r²SCAN run on scandium telluride (Sc8Te) in I4/mmm, #139 finished: volume per atom = 24.1 A^3/atom
r2SCANh run on ReAlGe in I4mm finished: net spin moment = 0.00 Bohr magnetons per atom
r²SCAN run on calcium molybdenum oxide (CaMoO4) in P4/nbm, #125, point defect Va_{O}⁰ finished: total magnetic moment change ΔM upon vacancy formation = 0.00 Bohr magnetons
r2SCAN+rVV10 run on CuGePS in Pca21, #29 finished: mass density = 4.46 g/cm^3, decomposition energy ΔEd (compound minus competing phases) = 8 meV per atom, cohesive energy of the solid = 3.99 eV atom⁻¹
r2SCAN+U run on calcium manganese oxide (CaMn4O8) in P-1, #2 finished: net spin moment = 0.00 Bohr magnetons per atom
r²SCAN run on zirconium boride (ZrB) in R-3m, #166 finished: particle elongation (Gibbs–Wulff construction) = 1, equilibrium morphology flatness = 1.314, area fraction of the dominant facet family in the Wulff shape = 25 %, ⟨γ⟩_Wulff = 2.26 J m⁻², energy of formation of a 5 nm nanocrystal = -0.515 eV atom⁻¹, particle sphericity from the Wulff construction = 0.95
HSE run on TaSbO4 in P-1, #2 finished: calculated VBM–CBM gap = 3.75 eV; vs expt.: TaSbO4 (phase not stated): band gap 3.7 eV (powder)
r²SCAN run on MgAu14In intermetallic in Amm2, #38, (010) surface finished: E_vac − EF = 4.96 eV